Calculations on In3Ga3AsP5 [Pm] with DFT-PBEsol yield a hole conductivity effective mass (directional harmonic mean) of 0.193 m₀, a polycrystalline shear modulus in the Voigt-Reuss-Hill approximation of 28.67 GPa, a VRH Young's modulus of 75.16 GPa, a highest Γ-point phonon frequency of the simulation cell of 380.5 1/cm, a ΔE_mix vs. Cmmm InGaP2 and Cmmm InGaAs2 of 1.767 meV atom⁻¹ and a polycrystalline Poisson's ratio ν (Hill average) of 0.311.
Calculations on the (010) surface of Pb3CdSSe3 [Cm] (6.3 Å film) with HISS yield an E_vac − E_VBM of 5.19 eV.
With SOGGA, we obtain for the tetragonal Ru3Nb(100) surface [I4/mmm] (7.7 Å thin film) a N(E) within ~0.2 eV of EF of 1.170 states/eV per atom.
With DFT-r2SCAN, we obtain for pyrochlore Sn2Lu2O7 a lattice parameter a of 10.30 Å. Measurements on it find a = 10.294 Å (pyrochlore).
Calculations on trigonal Pt2VS6 [P-3m1] with M06-SX yield a largest local spin magnetic moment μ_spin of 1.341 μ_B.
With DFT-r2SCAN, we obtain for the monoclinic Sn4Ni2Co(110) surface [C2/m] (7.6 Å thin film) a surface formation energy of 1.22 J/m².
Calculations on a slab model of the (110) surface of AlZnCuPd (~11 Å thick) with DFT-r2SCAN yield a work function of 4.83 eV.
Calculations on a neutral missing niobium atom (14-fold site) in triclinic Nb2TiAs [P1] (supercell size: 32 atoms, reference: pure elements) with mBEEF (remark: doubtful: it includes the strain energy of another functional's geometry) yield a ΔEf of 3.13 eV.